Computed values

PH on Ni/Si-terminated NiSi(111) by rev-vdW-DF2 (remark: this method missed its lab check) → formation energy w.r.t. PH3(g) + H2(g) -1.00 eV
the gas-phase ion-pair formation e⁻ + RuCp(CO) → Ru(CO)⁺ + Cp⁻ + e⁻ by PBE0-D3(BJ)//ωB97X-D3(BJ) (remark: not checked against measurements) → Eth (thermochemical, 0 K) 9.33 eV
the gas-phase dissociation IrClBr3⁺ → IrClBr2 + Br⁺ by ωB97M-V//ωB97X-D3(BJ) (remark: not checked against measurements) → ΔE_diss(0 K) 4.31 eV
pseudomorphic Re/θ-TaN(0001) with a clean, Ta-terminated substrate, film thickness of 3 monolayers by r2SCAN+rVV10 (remark: the slab's magnetism may be an artefact) → work function 4.80 eV, d_min between first-ML atoms and substrate Ta 2.66 angstrom, net Bader charge per atom of the first layer -0.42 e, magnitude of the Hirshfeld spin moment per top-layer atom 0.00 Bohr magnetons, top-layer d-band center, εd − EF -0.44 eV
amorphous-phase AlOF, reaction AlH* + F* + H2(g) → AlH2* + HF(g) at a top Al atom (originally bonded to 4 F and 2 O), 1.39 nm² supercell with the surface rebuilt by r2SCAN+rVV10 (remark: not checked against measurements; a state may be metastable; one site of one small amorphous model) → energy change on ligand uptake 2.25 eV
bixbyite In2O3 (Ia-3, #206), nearest-neighbor Si_In–O_i pair, In site (6 × O, 2.13–2.23 Å), q = -1 by DFT-r2SCAN → atoms-in-molecules (AIM) charge of one indium atom 4.7 Å from the defect's center 1.94 e, atoms-in-molecules (AIM) charge of one indium atom 4.9 Å from the defect's center 1.93 e
amorphous In-Ga-Zn oxide (In:Ga:Zn = 10:1:1), In atom (bonded to 5 O; to 4 O without the defect; 3.21 Å from the defect) at an O vacancy holding one H (charge +1; as H on metal; the missing O was bonded to 3 In; nearest metals In at 1.8 Å, In at 2.2 Å, In at 2.3 Å, In at 3.2 Å and In at 3.6 Å) by DFT-r2SCAN (remark: such values missed their lab check, which had only other elements; a learned potential made the glass) → nuclear quadrupole interaction constant C_Q(¹¹⁵In) 235 MHz, quadrupole asymmetry parameter η 0.50
a-Si3N4 surface bearing 4.3 NH2 groups and 4.3 NH groups per nm², reaction [C2H4S2]H* + HfCl4 → [C2H4S2]HfCl3* + HCl at a full inhibitor layer of 1,2-ethanedithiol (bound by ethanedithiol + NH2* → C2H5S2* + NH3; 3.4 per nm²), simulation cell cross-section 1.16 nm² by r2SCAN+rVV10 (remark: not checked against measurements; its edge-sharing tetrahedra may be unusually reactive; one patch of a glass that a learned potential made; the reference layer relaxed to a lower form; the slab has a lower form) → transition-state level, with the zero of energy at the separated reactants -0.12 eV, activation barrier from the adsorbed state 1.13 eV, energy of the adsorbed products relative to the separated reactants -0.15 eV, ΔEr for non-interacting reactants going to non-interacting products 0.06 eV